r²SCAN predicts that a two-dimensional structure of PdNb2Se6 has a mean density of states in a window of roughly ±0.4 eV centred on EF of 0.177 states/eV per atom. optB88-vdW predicts that orthorhombic Si3C2Sn (Cmc2_1) has a mean density of states in a window of roughly ±0.4 eV centred on EF of 0.219 states/eV per atom.